Computed values

Crystal, Space group, Method, Lowest optical phonon at the zone centre (negative if imaginary) [cm⁻¹]
monoclinic Al2C3Cr2, C2/m, SevenNet-l3i5 (machine-learned potential), 188.7
monoclinic ordered AlGaS0.5Te2.5, Cm, SevenNet-l3i5 (machine-learned potential), 19.91
SbAlAs2, P3m1, LDA, 25.36
monoclinic GeTe3Tl, P21/m, PET-OMat-S (machine-learned potential), -28.02
orthorhombic GeNTa3, Cmcm, PET-OMat-S (machine-learned potential), 78.62
hexagonal AsHInRb, P63mc, LDA, 44.56
TiSn2S6, R-3, rVV10, -88.88
trigonal Ba3Nb2O9Zr, P-3m1, SevenNet-0 (machine-learned potential), 83.20